r²SCAN predicts that AlTi₁₅N₁₆ in Im3̄m has a magnetization M of 0.00 μB/atom.
HSE06 gives CaAgMg₂₈Cr₂O₃₂ in Fmm2 (remark: the magnetic order is undecided) a magnetization M of 0.11 μB/atom.
r²SCAN+U gives NaMn₂O₄ in P1̄ a magnetization M of 0.00 μB/atom.
r²SCAN+rVV10 gives InIBr in C2 a magnetization M of 0.00 μB/atom.